PBEsol gives LaCuZn2 (R3m) (using the LaPtZn2 cell parameters) a bulk resistivity at room temperature of 52.6 micro-ohm cm.

PBEsol predicts that NbO-type molybdenum mononitride has a bulk resistivity at room temperature of 18.7 micro-ohm cm.

r2SCAN predicts that NiZnGa (P42/mmc) has a bulk resistivity at room temperature of 7.0 micro-ohm cm.

r2SCAN gives Y3Ru2Ga (P4/mmm) a bulk resistivity at room temperature of 12.4 micro-ohm cm.

r2SCAN predicts that Hf2ZrVN2 (Pm) (using the Hf2TiVN2 cell parameters) has a bulk resistivity at room temperature of 34.8 micro-ohm cm.

r2SCAN gives HfZrZn2 (P4/mmm) a bulk resistivity at room temperature of 23.4 micro-ohm cm.

PBEsol gives WNi3 (Pm-3n) (remark: doubtful) a bulk resistivity at room temperature of 46.1 micro-ohm cm.

r2SCAN gives Ti3MoC2As2 (P3m1) (remark: doubtful) a bulk resistivity at room temperature of 46.1 micro-ohm cm.

r2SCAN gives BaCu2InSn (I-4m2) a bulk resistivity at room temperature of 22.1 micro-ohm cm.

r2SCAN gives TiCuAl4 (P3m1) a bulk resistivity at room temperature of 36.0 micro-ohm cm.

r2SCAN predicts that Ta2V2CN3 (Pm) has a bulk resistivity at room temperature of 36.5 micro-ohm cm.

r2SCAN gives MgCu2B2 (I4/mmm) a bulk resistivity at room temperature of 15.7 micro-ohm cm.

PBEsol gives LaW2Al4 (I4/mmm) a bulk resistivity at room temperature of 29.7 micro-ohm cm.

r2SCAN predicts that CaPt6B2 (P6/mmm) has a bulk resistivity at room temperature of 7.9 micro-ohm cm.

PBEsol gives ordered Zr2BTe0.5Se0.5 (P-6m2) a bulk resistivity at room temperature of 40.5 micro-ohm cm.

PBEsol gives Ti2AuC (R3m) a bulk resistivity at room temperature of 78.6 micro-ohm cm.

PBEsol predicts that CoNiB2 (Pmn21) has a bulk resistivity at room temperature of 19.8 micro-ohm cm.

r2SCAN gives ScZn3 (P63/mmc) a bulk resistivity at room temperature of 22.1 micro-ohm cm.

PBEsol predicts that PtRh (P-6m2) has a bulk resistivity at room temperature of 15.4 micro-ohm cm.

r2SCAN gives ScTiB4 (P6/mmm) (1 + 1 superlattice) (remark: doubtful: two programs disagree under PBEsol) a bulk resistivity at room temperature of 7.1 micro-ohm cm.

PBEsol predicts that Ta4CP2N (P-3m1) (using the V4CP2N cell parameters) has a bulk resistivity at room temperature of 22.9 micro-ohm cm.

r2SCAN gives Sc4CS2 (Cmmm) (using the Y4CS2 cell parameters) a bulk resistivity at room temperature of 111.2 micro-ohm cm.

r2SCAN gives La2Pd3NiAl2 (P3m1) a bulk resistivity at room temperature of 21.8 micro-ohm cm.

PBEsol gives HfZr2 (P-6m2) a bulk resistivity at room temperature of 43.2 micro-ohm cm.

PBEsol gives Y3IrPd2Al3 (P-62m) a bulk resistivity at room temperature of 38.4 micro-ohm cm.

PBEsol gives ScTi5 (P-62m) a bulk resistivity at room temperature of 65.1 micro-ohm cm.

PBEsol predicts that TaWIr6 (P-6m2) has a bulk resistivity at room temperature of 13.5 micro-ohm cm.

r2SCAN gives HfIr2In (I4/mmm) a bulk resistivity at room temperature of 7.7 micro-ohm cm.

PBEsol gives Nb3Mo2Ru (P4/mmm) (using the V3Mo2Ru cell parameters) a bulk resistivity at room temperature of 7.8 micro-ohm cm.

PBEsol predicts that Sc3TiIr4 (P4/mmm) has a bulk resistivity at room temperature of 13.6 micro-ohm cm.

r2SCAN predicts that Sr4ZnAl (P4/mmm) has a bulk resistivity at room temperature of 42.6 micro-ohm cm.

PBEsol predicts that Rh2NiAl3 (P4/mmm) has a bulk resistivity at room temperature of 10.1 micro-ohm cm.